a collision-limit estimate on CCSD(T)//PBE0-D3(BJ) predicts that the gas-phase reaction LaCp2(SMe) → LaCp2 + SMe (remark: not checked against measurements; a large T1 diagnostic) has a maximum possible log10 k∞ at 200 °C, k∞ in s⁻¹ of -22.0, a maximum possible log10 k∞ at 300 °C, k∞ in s⁻¹ of -14.8 and a maximum possible log10 k∞ at 400 °C, k∞ in s⁻¹ of -9.8.

a collision-limit estimate on ωB97M(2)//PBE0-D3(BJ) gives the gas-phase reaction Mo(CO)5(NCMe) → Mo(CO)4(NCMe) + CO (NCMe: acetonitrile) (remark: not checked against measurements) a maximum possible log10 k∞ at 200 °C, k∞ in s⁻¹ of 1.3, a maximum possible log10 k∞ at 300 °C, k∞ in s⁻¹ of 4.2 and a maximum possible log10 k∞ at 400 °C, k∞ in s⁻¹ of 6.3.

a collision-limit estimate on ωB97M-V//PBE0-D3(BJ) gives the gas-phase reaction CuCp(CNMe) → CuCp + CNMe (CNMe: methyl isocyanide) (remark: not checked against measurements; unsure, as CCSD(T) disagrees) a maximum possible log10 k∞ at 200 °C, k∞ in s⁻¹ of -3.9, a maximum possible log10 k∞ at 300 °C, k∞ in s⁻¹ of -0.1 and a maximum possible log10 k∞ at 400 °C, k∞ in s⁻¹ of 2.6.

a collision-limit estimate on CCSD(T)//PBE0-D3(BJ) predicts that the gas-phase reaction Cu(OtBu) → Cu + OtBu (remark: not checked against measurements; the program warned about an electronic state) has a maximum possible log10 k∞ at 200 °C, k∞ in s⁻¹ of -14.7, a maximum possible log10 k∞ at 300 °C, k∞ in s⁻¹ of -9.3 and a maximum possible log10 k∞ at 400 °C, k∞ in s⁻¹ of -5.4.

a collision-limit estimate on CCSD(T)//PBE0-D3(BJ) gives the gas-phase reaction Y(OMe)3 → Y(OMe)2 + OMe (remark: not checked against measurements) a maximum possible log10 k∞ at 200 °C, k∞ in s⁻¹ of -32.9, a maximum possible log10 k∞ at 300 °C, k∞ in s⁻¹ of -23.9 and a maximum possible log10 k∞ at 400 °C, k∞ in s⁻¹ of -17.6.

a collision-limit estimate on CCSD(T)//PBE0-D3(BJ) gives the gas-phase reaction HfCpCl3 → HfCpCl2 + Cl (remark: not checked against measurements) a maximum possible log10 k∞ at 200 °C, k∞ in s⁻¹ of -36.8, a maximum possible log10 k∞ at 300 °C, k∞ in s⁻¹ of -27.5 and a maximum possible log10 k∞ at 400 °C, k∞ in s⁻¹ of -20.9.

a collision-limit estimate on CCSD(T)//PBE0-D3(BJ) predicts that the gas-phase reaction Re(CF3)(CO)5 → Re(CF3)(CO)4 + CO (remark: not checked against measurements) has a maximum possible log10 k∞ at 200 °C, k∞ in s⁻¹ of -0.4, a maximum possible log10 k∞ at 300 °C, k∞ in s⁻¹ of 2.9 and a maximum possible log10 k∞ at 400 °C, k∞ in s⁻¹ of 5.1.

a collision-limit estimate on CCSD(T)//PBE0-D3(BJ) predicts that the gas-phase reaction Pt(PF3)3 → Pt(PF3)2 + PF3 (remark: not checked against measurements) has a maximum possible log10 k∞ at 200 °C, k∞ in s⁻¹ of 6.0, a maximum possible log10 k∞ at 300 °C, k∞ in s⁻¹ of 8.3 and a maximum possible log10 k∞ at 400 °C, k∞ in s⁻¹ of 9.9.

a collision-limit estimate on CCSD(T)//PBE0-D3(BJ) predicts that the gas-phase reaction Ta(GeH3)Cl4 → TaCl4 + GeH3 (remark: not checked against measurements) has a maximum possible log10 k∞ at 200 °C, k∞ in s⁻¹ of -1.9 and a maximum possible log10 k∞ at 300 °C, k∞ in s⁻¹ of 1.6.

a collision-limit estimate on PBE0-D3(BJ) gives the gas-phase reaction In(thd)3 → In(thd)2 + thd (thd: 2,2,6,6-tetramethyl-3,5-heptanedionato) (remark: not checked against measurements) a maximum possible log10 k∞ at 400 °C, k∞ in s⁻¹ of -6.3.

a collision-limit estimate on CCSD(T)//PBE0-D3(BJ) predicts that the gas-phase reaction CrBr → Cr + Br (remark: not checked against measurements; the program warned about an electronic state) has a maximum possible log10 k∞ at 200 °C, k∞ in s⁻¹ of -21.4, a maximum possible log10 k∞ at 300 °C, k∞ in s⁻¹ of -15.2 and a maximum possible log10 k∞ at 400 °C, k∞ in s⁻¹ of -10.8.